{"compound": "monoclinic SnGeO4", "space_group": "P2_1/c", "system": "ε_biax = +0.75% in the (100) plane", "method": "DFT (PBE)", "ΔE vs. the undeformed cell [meV per atom]": 0.959, "mean in-plane stress σ_∥ (positive = tensile) [GPa]": 2.130}
{"compound": "cubic diamond (C)", "system": "ε_biax = -2% in the (001) plane", "method": "MACE-MPA-0 (machine-learned potential)", "ΔE vs. the undeformed cell [meV per atom]": 12.56, "mean in-plane stress σ_∥ (positive = tensile) [GPa]": -18.36}
{"compound": "rhombohedral AlBN2", "space_group": "R3m", "system": "uniaxial strain ε = +0.5% along [0001]", "method": "DFT-LDA", "ΔE vs. the undeformed cell [meV per atom]": 0.407, "uniaxial stress σ (positive in tension) [GPa]": 3.290}
{"compound": "monoclinic Ga3AlO6", "space_group": "Cm", "system": "uniaxial strain ε = +2% along [010]", "method": "GFN1-xTB (tight binding)", "ΔE vs. the undeformed cell [meV per atom]": 2.276, "uniaxial stress σ (positive in tension) [GPa]": 3.254}
{"compound": "tetragonal Sn2GeSi", "space_group": "P-4m2", "system": "ε_biax = +1% in the (001) plane", "method": "MACE-MPA-0 (machine-learned potential)", "ΔE vs. the undeformed cell [meV per atom]": 1.242, "mean in-plane stress σ_∥ (positive = tensile) [GPa]": 0.710}
{"compound": "cubic NaMnH3", "space_group": "Pm-3m", "system": "ε_biax = -0.75% in the (111) plane", "method": "MS2", "remark": "not the ground state; doubtful: it includes the strain energy of another functional's geometry", "ΔE vs. the undeformed cell [meV per atom]": 1.459}
{"compound": "Hf2ZrS2Se4", "system": "2D sheet, in-plane ε_xx = ε_yy = -1%", "method": "DFT (PBE)", "ΔE vs. the undeformed cell [meV per atom]": 2.167, "avg. in-plane σ_2D (tension > 0) [N/m]": -0.878}
{"compound": "In3GaSe4", "space_group": "P3m1", "system": "-1% biaxial strain in the (11-20) plane", "method": "MACE-MPA-0+D3(BJ) (machine-learned potential)", "ΔE vs. the undeformed cell [meV per atom]": 1.105, "mean in-plane stress σ_∥ (positive = tensile) [GPa]": -0.624}
{"compound": "orthorhombic NbCr2Si6", "space_group": "C222", "system": "under biaxial strain of +2% in the (001) plane, other dimensions fixed", "method": "PET-MAD-S 1.6 (machine-learned potential)", "ΔE vs. the undeformed cell [meV per atom]": 12.53, "mean in-plane stress σ_∥ (positive = tensile) [GPa]": 7.511}
{"compound": "Ge5Si", "space_group": "P3m1", "system": "+0.75% biaxial strain in the (11-20) plane", "method": "DFT (PBE)", "ΔE vs. the undeformed cell [meV per atom]": 1.233, "mean in-plane stress σ_∥ (positive = tensile) [GPa]": 0.986}
{"compound": "InGa4P4Sb", "space_group": "R3m", "system": "+1% uniaxial strain along [0001], other dimensions held", "method": "r2SCAN meta-GGA", "ΔE vs. the undeformed cell [meV per atom]": 1.068, "uniaxial stress σ (positive in tension) [GPa]": 1.557}
{"compound": "monoclinic Ti3SiO8", "space_group": "C2/m", "system": "ε_biax = -2% in the (001) plane", "method": "GFN1-xTB (tight binding)", "ΔE vs. the undeformed cell [meV per atom]": 7.611, "mean in-plane stress σ_∥ (positive = tensile) [GPa]": -6.896}
{"compound": "PbGeO3", "space_group": "Pm-3m", "system": "+2% uniaxial strain along [001]", "method": "DFT (PBEsol)", "ΔE vs. the undeformed cell [meV per atom]": 2.627}
{"compound": "cubic MnTe2", "space_group": "Pa-3", "system": "under biaxial strain of +3% in the (110) plane, other dimensions fixed", "method": "MACE-MPA-0 (machine-learned potential)", "ΔE vs. the undeformed cell [meV per atom]": 9.149, "mean in-plane stress σ_∥ (positive = tensile) [GPa]": 1.899}
{"compound": "monoclinic GeSi3", "space_group": "P2/m", "system": "ε_biax = -1.6% in the (100) plane", "method": "DFT (PBEsol)", "ΔE vs. the undeformed cell [meV per atom]": 6.783, "mean in-plane stress σ_∥ (positive = tensile) [GPa]": -3.418}
{"compound": "orthorhombic WMo2Si6", "space_group": "C222", "system": "uniaxial strain ε = +2% along [100]", "method": "PET-MAD-S 1.6 (machine-learned potential)", "ΔE vs. the undeformed cell [meV per atom]": 5.511, "uniaxial stress σ (positive in tension) [GPa]": 6.470}
{"compound": "BiNbSe4", "system": "2D sheet, +0.75% in-plane uniaxial strain perpendicular to the shortest lattice vector", "method": "SevenNet-l3i5 (machine-learned potential)", "ΔE vs. the undeformed cell [meV per atom]": 0.289, "uniaxial membrane stress (negative in compression) [N/m]": 0.276}
{"compound": "hexagonal Sr3ReH7", "space_group": "P6_3/mmc", "system": "+3% [0001] uniaxial strain, lateral dimensions fixed", "method": "MACE-MPA-0 (machine-learned potential)", "ΔE vs. the undeformed cell [meV per atom]": 3.406, "uniaxial stress σ (positive in tension) [GPa]": 2.225}
{"compound": "Co4HfZrSi4", "space_group": "Cmmm", "system": "+1.5% uniaxial strain along [010]", "method": "MACE-MPA-0 (machine-learned potential)", "ΔE vs. the undeformed cell [meV per atom]": 1.654, "uniaxial stress σ (positive in tension) [GPa]": 2.621}
{"compound": "tetragonal Sr2TiSnO6", "space_group": "I4/m", "system": "uniaxial strain ε = +2% along [110]", "method": "rigid-ion Morse (force field)", "remark": "doubtful", "ΔE vs. the undeformed cell [meV per atom]": 2.955, "uniaxial stress σ (positive in tension) [GPa]": 3.619}
{"compound": "cubic Cs2PtI6", "space_group": "Fm-3m", "system": "ε_biax = +0.8% in the (111) plane", "method": "r2SCAN+rVV10", "ΔE vs. the undeformed cell [meV per atom]": 0.422, "mean in-plane stress σ_∥ (positive = tensile) [GPa]": 0.233}
{"compound": "rhombohedral Ga2TeSe", "space_group": "R3m", "system": "ε_biax = -3.6% in the (0001) plane", "method": "PET-OMAD-S+D3(BJ) (machine-learned potential)", "ΔE vs. the undeformed cell [meV per atom]": 21.78, "mean in-plane stress σ_∥ (positive = tensile) [GPa]": -4.112}
{"compound": "monoclinic Ba3Al2TiO8", "space_group": "Cm", "system": "ε_biax = -0.5% in the (001) plane", "method": "DFT (PBEsol)", "ΔE vs. the undeformed cell [meV per atom]": 0.403, "mean in-plane stress σ_∥ (positive = tensile) [GPa]": -0.767}
{"compound": "ZrWO5", "space_group": "Pm", "system": "+2% biaxial strain in the (001) plane", "method": "PET-MAD-S 1.6 (machine-learned potential)", "ΔE vs. the undeformed cell [meV per atom]": 8.880, "mean in-plane stress σ_∥ (positive = tensile) [GPa]": 5.119}